DFT results

When a (110)-oriented surface of potarite (PdHg) in P4/mmm (12.7 Å thick film) is calculated with DFT (LDA), the density of states within about 0.2 eV of the Fermi level is 0.287 states/eV per atom.
We ran DFT-r2SCAN on a sheet of Sb3GaSe4Te2 and found that its calculated widest gap near the Fermi level is 0.520 eV and its calculated gap between filled and empty levels is 0.520 eV.